Calculated properties

| Crystal | Symmetry | System | Functional | Remark | Result |
|---|---|---|---|---|---|
| HNMe2 adsorbed on GaAs(110), with one OH on each top Ga and one H on each top As | - | coverage 0.74 per nm², reacted: C2H8N (with H from the surface, unbound) | HSE06-D3//r2SCAN+rVV10 | not checked against measurements; the surface is metastable, as it has a lower form; other products may be lower | energy change on reactive adsorption of the gas-phase molecule (negative if exothermic) -1.67 eV |
| ordered GeSe$_{0.75}$S$_{0.25}$ | P$\bar{1}$, no. 2 | N substituting for Se, atomically ordered alloy, substitution at the 2i Wyckoff site, 3 neighbouring Ge atoms, average site–Ge distance 2.56 Å | HSE06 | may be too deep; a lower state may be missing; not checked against measurements | acceptor ionization energy (0/-1) 0.11 eV; (0/-1) CTL below the CBM 1.35 eV |
| Si0.5Ge0.5(100)-(2×1), with one H on each dimer atom | - | Zn atom (in C2H5Zn; bonded to C, and to Si of the surface) of the adsorbed product of the step Si-H* + ZnEt2 → Si-ZnEt* + C2H6, coverage 0.82 per nm² | HSE06 ΔSCF on r2SCAN+rVV10 geometries | its lab check passed, but had no case like this; one random arrangement of the alloy; its calibration, in a metal, may not carry over; the product may have lower forms | binding energy E$_b$ of the zinc 2p3/2 level with respect to the vacuum level of the surface without adsorbates (calibrated to one measured line) 1027.11 eV |
| reaction Pt(MeCp)(CH3)3* + O* → Pt(cyclo[C(CH2)CHCHCHCH])(CH3)3* + OH* on Pt(111) | - | - | harmonic transition-state theory on optB88-vdW//rev-vdW-DF2 | the same calculation in rev-vdW-DF2 missed its lab check on barriers | log10 of the forward reaction rate per site in s⁻¹ at unit coverages and 200 °C 5.4; log10 of the forward reaction rate per site in s⁻¹ at unit coverages and 300 °C 6.7; log10 of the forward reaction rate per site in s⁻¹ at unit coverages and 400 °C 7.5 |
| Si(100)-(2×1) with H-saturated dimers (1 H on each dimer Si) | - | recoil ejection of SiH from the surface, kick 50° from the outward normal at a random open azimuth to SiH as a whole, 3 Si-Si bonds to the surface, Si 1.39 Å below the highest atom, 1.18 nm² cell at 0 K, one trajectory at 10.14 eV recoil | r2SCAN molecular dynamics | - | potential energy change at 10.08 fs 1.88 eV; potential energy change at 21.02 fs 4.26 eV; potential energy change at 36.19 fs 5.44 eV; potential energy change at 56.91 fs 6.40 eV; potential energy change at 80.11 fs 6.87 eV; potential energy change at 105.1 fs 7.17 eV |
| Ru at the Mo(110)/TaN(0001) coincidence interface with Ta-terminated WC-type TaN | - | solute at the most open of the Mo sites, 1.05 nm² of interface per solute, matching 15:14 surface unit cells, rotated 0.4°, TaN at 1.4% and -0.7% strain | r2SCAN | not checked against measurements; an idealized interface, with no sites tried inside the TaN | segregation energy ΔE$_{seg}$ from a bulk Mo substitutional site (negative if bound) -0.48 eV |
| CH$_3$CHCHN(CH$_3$)CH$_3$ adsorbed on the (010) surface of NiSi with mixed Ni/Si termination (lattice parameters b < a < c) | - | - | rev-vdW-DF2 | this method missed its lab check | adsorption energy, with more negative values meaning stronger binding -1.96 eV; formation energy relative to CH$_4$(g), NH$_3$(g) and H$_2$(g) 3.03 eV |
| atomic H on the N-terminated ε-TaN(10-11) surface | - | H areal density 1.2 nm⁻², minimum-energy site | BEEF-vdW on rescaled rev-vdW-DF2 geometries | the same calculation in rev-vdW-DF2 missed its lab check on pure metals | E$_{ads}$(H) vs. ½ H$_2$(g) (exothermic if < 0) -0.83 eV |
| Ge | - | pair made of F in an interstitial position and the vacancy, at the measured lattice, charge -1, spin 1, about Cs symmetry, nucleus: F with 1 Ge at 1.81 Å, part of the defect, 2.73 Å from the atom with the most spin | r2SCAN on HSE06 geometries | the ground state is unsure; probably depends on the cell's size; in a test radical the isotropic part was over 25% off the all-electron value | ¹⁹F isotropic hyperfine interaction A$_{iso}$ 77.5 MHz; axial component b of the fluorine-19 hyperfine interaction (A∥ = a$_{iso}$ + 2b) -8.62 MHz |
| SiCl$_3$ on the Si-terminated (110) surface of Mo$_3$Si precovered with 4.4 Cl/nm² | - | supercell area of 1.35 nm² | rev-vdW-DF2 | this method missed its lab check on clean surfaces | formation energy relative to HCl(g), SiH$_4$(g) and H$_2$(g) -3.88 eV; ΔE$_{ads}$ relative to the clean surface (positive = weaker adsorption) -0.15 eV |
| otherwise adsorbate-free InAs(110) surface | - | reaction Cl* → Cl(g) (desorption of a radical) at a surface In atom, adjacent to a bare arsenic site, in-plane cell area 1.57 nm² | r2SCAN+rVV10 | - | d_In-Cl of the breaking bond, before rupture 2.40 Å |
| substitutional Cu on the Al sublattice at the Al$_3$Sc(111)/N-terminated wurtzite AlN(000$\bar{1}$) coincidence interface | - | 1 solute per 1.16 nm², 4:13 surface unit cell match, twist angle 13.9°, AlN strain 3.2% and 3.2% | r2SCAN | not checked against measurements; an idealized interface, with no sites tried inside the AlN | segregation energy at the most stable site, relative to a substitutional site in bulk Al$_3$Sc (negative = favorable segregation) -0.17 eV |